Computed values

Formula, Space group, Method, Remark, Result
Tl2PbP2O7, R32, r²SCAN, -, shortest P–O distance 1.52 Å; shortest Pb–O distance 2.55 Å; shortest Tl–O distance 2.67 Å
IrAmRa2O6, #225, r²SCAN, -, N(EF) including spin-orbit coupling 0.24 per eV per atom
Cu2NaK3F9, #164, r2SCAN shifted to the HSE06 gap, -, refractive index extrapolated to infinite wavelength 2.28; high-frequency dielectric constant 5.21; Δn (long-wavelength limit) 1.446; 589 nm birefringence 2.283; absorption threshold for vertical transitions at α = 1 μm⁻¹ 1.08 eV; computed absorption onset energy minus bandgap 0.06 eV
CrFeSr2O6, #1, r2SCAN+U, -, valence-band separation Ev1 − Ev2 within the VBM spin channel 0.27 eV
UNa2Rb3S6, #12, r2SCAN+rVV10, -, 4p orbital population per Rb atom (occupied states) 6.0; occupied Rb 4p band center relative to the Fermi level -10.18 eV; 6d orbital population per U atom (occupied states) 2.9; 5f orbital population per U atom (occupied states) 2.8; occupied U 5f band center relative to the Fermi level -0.91 eV; 3p orbital population per S atom (occupied states) 4.7
Cu3OF5, Pc, r²SCAN, -, electron effective mass along the b axis 1.7 m_0; electron effective mass along [100] 2.3 m_0
Sc3Te3Se, #214, r2SCAN+rVV10, -, enthalpy of formation -1.55 eV atom⁻¹
SnCrAgS3, #63, r²SCAN, -, largest sphere-integrated spin magnetic moment 2.75 μB; splitting between spin-up and spin-down bands averaged over the top 1 eV of filled states 0.037 eV; average spin splitting in the lowest 1 eV of unoccupied states 0.037 eV; ΔE (lowest non-altermagnetic order minus lowest altermagnetic order) -0.1 meV per magnetic atom
Pt9Y2Sr, #166, r²SCAN, -, interband part of Im ε(ω) at a photon energy of 0.5 eV 76; interband part of Im ε(ω) at a photon energy of 0.75 eV 52; interband part of Im ε(ω) at a photon energy of 1 eV 36; interband part of Im ε(ω) at a photon energy of 1.25 eV 41; interband part of Im ε(ω) at a photon energy of 1.5 eV 33; interband part of Im ε(ω) at a photon energy of 2 eV 24
CoFeB2, #26, r²SCAN, -, dNN(B–B) 1.81 Å; shortest Co–B distance 2.08 Å; shortest Fe–B distance 2.11 Å
C10H18O4, #2, r2SCAN+rVV10, -, elastic stiffness C24 -6.6 GPa; elastic stiffness C25 2.9 GPa; elastic stiffness C26 -8.4 GPa; elastic stiffness C34 -3.9 GPa; elastic stiffness C35 0.2 GPa; elastic stiffness C36 -3.0 GPa
Sn7Cu2Sr6, #12, r²SCAN, "metallic, and in good metals electrons carry most of the heat", Pugh's ductility index (B/G) 1.55; longitudinal wave speed cL 3.76 km s⁻¹; transverse sound velocity 2.22 km s⁻¹; mean sound velocity vm 2.46 km s⁻¹; θ_Debye 235 K; amorphous limit of the lattice thermal conductivity 0.47 W/(m K)
RuSc2Y, #71, r²SCAN, -, shortest Sc–Ru distance 2.67 Å; shortest Y–Ru distance 3.06 Å
Mo2Ba3O9, #167, r²SCAN, -, 5p orbital population per Ba atom (occupied states) 5.9; band center ε_5p − E_VBM of occupied Ba states -10.65 eV; 4d orbital population per Mo atom (occupied states) 3.4; band center ε_4d − E_VBM of occupied Mo states -4.15 eV; 2p orbital population per O atom (occupied states) 5.0; band center ε_2p − E_VBM of occupied O states -2.17 eV
BiTlBa, #156, r2SCAN+rVV10, -, energy above the convex hull 0.0 meV/atom; atomisation energy per atom 3.13 eV atom⁻¹; crystal density 8.14 g/cm³; SOC-corrected formation energy -0.770 eV atom⁻¹
Al2LiPN4, #121, r²SCAN, -, energy above the convex hull 3 meV/atom; atomisation energy per atom 5.21 eV atom⁻¹; crystal density 3.13 g/cm³
ZnCa2Sb2, #72, r2SCAN+rVV10, -, interband part of Im ε(ω) at a photon energy of 0.5 eV 0.13; interband part of Im ε(ω) at a photon energy of 0.75 eV 0.50; interband part of Im ε(ω) at a photon energy of 1 eV 0.86; interband part of Im ε(ω) at a photon energy of 1.25 eV 1.0; interband part of Im ε(ω) at a photon energy of 1.5 eV 2.0; interband part of Im ε(ω) at a photon energy of 2 eV 8.3
IrLaGe, #62, r²SCAN, -, unscreened Drude plasma frequency ħω_p 3.24 eV; minimum Drude plasma frequency over polarization directions 3.06 eV; position of the lowest plasmon resonance 14.66 eV; solar absorptivity of the opaque material 44 %; VLT (10 nm film) 31 %; width of the photon-energy range with hyperbolic dispersion 0.00 eV
La3Y2Bi3, P63/mcm, r2SCAN+rVV10, -, density of states at the Fermi level 0.71 per eV per atom
CoClF2, #2, r2SCAN+U+rVV10 shifted to the HSE06 gap, -, refractive index extrapolated to infinite wavelength 1.60; high-frequency dielectric constant 2.56; refractive index at a wavelength of 589 nm 1.62; Δn (long-wavelength limit) 0.249; 589 nm birefringence 0.270; constringence 39
Sn2YNaCl8, #10, r2SCAN+rVV10, -, mh at 20° to the (001) plane normal 0.70 m_0; hole effective mass mh* at 20° from [100] 2.5 m_0; hole mass along the b-axis 37 m_0
IrPt3O8, #186, r²SCAN, -, effective mass of electrons 15.00 m_0
Sc6C3S2, #12, r²SCAN, -, average Bader volume of Sc 11.6 Å^3; average Bader volume of C 19.4 Å^3; average Bader volume of S 25.7 Å^3
RuFe4Ta, #216, r²SCAN, -, "plasma frequency ωp 3.43 eV; vF,rms 2.77 ×10⁵ m/s; resistivity–mean free path product (ρλ) 12.8 ×10⁻¹⁶ Ω m²; current spin polarization 16 %"
Sr3Sb, #62, r2SCAN+rVV10, -, electric field gradient (EFG) Vzz at antimony nuclei -8.06 ×10²¹ V/m²; antimony electric field gradient (EFG) asymmetry parameter 0.03; absolute value of eQV_zz/h at the antimony nucleus 106 MHz; highest-frequency Sb NQR line 31.7 MHz
AcCsO2, #166, r²SCAN, -, electric field gradient (EFG) Vzz at cesium nuclei -16.1 ×10²¹ V/m²; cesium electric field gradient (EFG) asymmetry parameter 0.00; absolute value of eQV_zz/h at the cesium nucleus 1.34 MHz; highest-frequency Cs NQR line 0.286 MHz; electric field gradient (EFG) Vzz at actinium nuclei 46.7 ×10²¹ V/m²; actinium electric field gradient (EFG) asymmetry parameter 0.00
La4GeSb2Se, #10, r2SCAN+rVV10, -, enthalpy of formation -1.58 eV atom⁻¹
V2CaO6, #12, r²SCAN, -, average Bader charge of Ca 1.66 e; average Bader charge of V 2.33 e; average Bader charge of O -1.05 e
Ga9Ir2Ba, #191, r²SCAN, -, 4p orbital population per Ga atom (occupied states) 2.1; occupied Ga 4p band center relative to the Fermi level -3.94 eV
Co2MnTi, #123, r²SCAN, -, average Bader volume of Ti 9.4 Å^3; average Bader volume of Mn 11.6 Å^3; average Bader volume of Co 14.4 Å^3
SnRaNa2S4, #121, r2SCAN+rVV10, -, effective hole mass parallel to the ab plane 1.5 m_0; hole effective mass along the c axis 1.2 m_0
Os2VNbLi2Ge2, #115, r²SCAN, -, energy above the convex hull 0.0 meV/atom; atomisation energy per atom 5.17 eV atom⁻¹; crystal density 10.36 g/cm³; SOC-corrected formation energy -0.379 eV atom⁻¹